Task: estimate the r²SCAN result for an O atom (neighbours Ga at 2.05 Å (which has 5 O), In at 2.16 Å (5 O), In at 2.21 Å (4 O), In at 2.23 Å (5 O); 2.44 Å from the defect) at an O vacancy (charge 0; the missing O was bonded to 2 In and 1 Ga; nearest metals In at 2.4 Å, In at 2.5 Å, Ga at 3.1 Å, Ga at 3.4 Å and In at 3.5 Å) in low-density amorphous InGaZnO4 (5.24 g/cm³) (remark: such values missed their lab check; a learned potential made the glass).
Answer: ¹⁷O QCC (C_Q) 1.10 MHz and EFG tensor asymmetry 0.66